Computed values

compound; symmetry; case; functional; spin population summed over all C atoms [electrons]; spin population summed over all Na atoms [electrons]; spin population summed over all O atoms [electrons]; spin population summed over all Si atoms [electrons]
alpha-quartz silicon dioxide; P3221; C on the Si site adjacent to Na at an interstitial site, charge 0, spin 1/2, about C1 symmetry; r2SCAN on HSE06 geometries; 0.68; 0.01; 0.28; 0.03